First-principles data

Compound & Symmetry & Theory & Result \\
\hline
NpIBr3 & Pmma & r²SCAN+rVV10 & 6d-projected electron count per Np site in the occupied bands 2.2; 5f-projected electron count per Np site in the occupied bands 3.9; VBM-referenced center of mass of the occupied Np 5f partial DOS -1.08 eV; 5p-projected electron count per I site in the occupied bands 5.1; VBM-referenced center of mass of the occupied I 5p partial DOS -1.04 eV; 4p-projected electron count per Br site in the occupied bands 5.2 \\
C$_{19}$H$_{15}$NOS$_2$ & P2$_1$ & r²SCAN+rVV10 & 2p-projected electron count per C site in the occupied bands 2.8; VBM-referenced center of mass of the occupied C 2p partial DOS -4.61 eV; 1s-projected electron count per H site in the occupied bands 0.7; VBM-referenced center of mass of the occupied H 1s partial DOS -5.73 eV; 2p-projected electron count per O site in the occupied bands 4.7; VBM-referenced center of mass of the occupied O 2p partial DOS -3.68 eV \\
Hf2Ru3In & P4/mmm & DFT (r2SCAN) & 5p-projected electron count per In site in the occupied bands 2.1; indium 5p band centre (filled states only, Fermi level at zero) -3.38 eV \\
ordered Ta$_{0.5}$Nb$_{0.5}$Pd$_2$ & Pmmm & DFT (r2SCAN) & 5d-projected electron count per Ta site in the occupied bands 3.8; tantalum 5d band centre (filled states only, Fermi level at zero) -2.72 eV; 4d-projected electron count per Nb site in the occupied bands 4.1; niobium 4d band centre (filled states only, Fermi level at zero) -2.50 eV; 4d-projected electron count per Pd site in the occupied bands 9.2; palladium 4d band centre (filled states only, Fermi level at zero) -3.50 eV \\